Computed values

formula & case & functional & remark & result \\
\hline
loss of H from cyclo[C(C(C)(CH$_{3}$))CHCHC(CH)CHCH]* to the surface, giving cyclo[C(C(C)(CH$_{3}$))CHCHC(C)CHCH]* + H*, on Ru(10$\bar{1}$1) & - & rev-vdW-DF2 & not checked against measurements & reaction energy (each species adsorbed separately) -0.20 eV \\
amorphous In-Ga oxide (In:Ga = 1:2) & O atom (bonded to 1 In and 2 Ga; 3.57 Å from the defect) at interstitial H (charge -1; as a hydroxyl; nearest metals Ga at 2.3 Å, Ga at 2.6 Å, Ga at 2.7 Å, In at 2.8 Å and Ga at 3.1 Å) & LAK on r2SCAN geometries & such values missed their lab check; a learned potential made the glass; metals trap two of the electrons, and in HSE06 such forms are almost never as stable as charge +1; includes a lasting rearrangement of the glass; the sign means little, as η is near 1 & quadrupole coupling C_Q of ¹⁷O 3.22 MHz \\
aqueous [In(NO3)(H2O)5]²⁺ & octahedral, singlet, ligand bound by 1 O; ligand, in any protonation state: nitrate & B3LYP-D4/C-PCM with no outer waters & - & bond length from In to the ligand's O 2.185 Å; shortest bond length from In to water 2.190 Å; longest bond length from In to water 2.206 Å \\
amorphous InGaZnO$_{4}$ with a low mass density of 5.53 g cm⁻³ & O atom (bonded to 3 Ga; 2.78 Å from the defect) at an O vacancy (charge 0; the missing O was bonded to 1 Ga and 3 Zn; nearest metals Zn at 1.7 Å, Ga at 1.8 Å, Zn at 2.2 Å, Zn at 3.3 Å and Zn at 3.5 Å) & r²SCAN & such values missed their lab check; a learned potential made the glass & quadrupole coupling C_Q of ¹⁷O 4.65 MHz; field-gradient asymmetry η 0.78 \\
bare (100) face of Si with tilted dimers in p(2×2) periodicity & one impact of a neutral 35 eV Ar atom, incident along the normal, on a line that passes 1.79 Å from Si at the top and 0.84 Å from Si 1.4 Å below the top, slab at 0 K, at the moment of the greatest force on the projectile & RPBE on r2SCAN geometries & not checked against measurements; one trajectory, not a mean & potential energy (relative to the slab at rest and the projectile far away) 12.15 eV \\
CuAu-I ordered InGaAs$_{2}$ & substitutional Pt on the Ga site, net spin 1 μB at charge 0 and 0 μB at charge -1 & DD-r2SCAN & - & mass-weighted displacement ΔQ between the charge states (0/-1) 3.83 amu^½ Å; largest displacement of an atom between the charge states (0/-1) 0.18 Å \\
In-Zn-O in the amorphous phase (In:Zn at. ratio 1:3) & Zn atom (bonded to 4 O; 3.85 Å from the defect) at an O vacancy holding one H (charge -1; as H on metal; the missing O was bonded to 1 In and 3 Zn; nearest metals Zn at 1.9 Å, Zn at 2.0 Å, Zn at 2.1 Å, In at 2.1 Å and Zn at 3.0 Å) & r²SCAN & such values missed their lab check; a learned potential made the glass; it may ionize in a larger cell; metals trap two of the electrons, and in HSE06 such forms are almost never as stable as charge +1 & quadrupole coupling C_Q of ⁶⁷Zn 34.8 MHz; field-gradient asymmetry η 0.69 \\
monoclinic ZrO$_{2}$ & interstitial O, in its lowest form at each charge & DD-r2SCAN & not checked against measurements & relaxation volume (charge 0) 3.4 Å³; slope of the formation energy with tensile biaxial strain in the (001) plane (charge 0) -31 meV/%; slope of the formation energy with tensile strain under uniaxial stress along [100] (charge 0) -6 meV/% \\